First-principles data

| Compound | Space group | Theory | V/N [Å3/atom] |
|---|---|---|---|
| Ti3Ir2NiZn2Si | Amm2 | SevenNet-l3i5 (machine-learned potential) | 14.4 |